DFT (r2SCAN) gives Ca₅Ag₄Ga (P4/mmm, No. 123) a distance between the nearest calcium and gallium atoms of 3.16 Å and a distance between the nearest calcium and silver atoms of 3.18 Å. DFT (r2SCAN) gives HfAgIn2 (P4/mmm) an average QTAIM charge of Hf of 0.79 e, an average QTAIM charge of Ag of -0.29 e and an average QTAIM charge of In of -0.25 e. DFT (r2SCAN) gives Tm₅Ni₂In₄ (Pbam, No. 55) an E_f of -0.62 eV/atom. r2SCAN+rVV10 shifted to the HSE06 gap gives CsPb3Cl7 (C2/m) a direct optical absorption onset E_onset at 1 μm⁻¹ of 4.21 eV, a calculated energy difference ΔE (absorption onset minus band gap) of 0.22 eV, a direct optical absorption onset E_onset at 10 μm⁻¹ of 4.36 eV, an α_dir(589 nm) of 0.00 per μm and an ideal solar conversion efficiency of a 0.5 micron thick PV cell without phonon-assisted absorption of 0.0 %.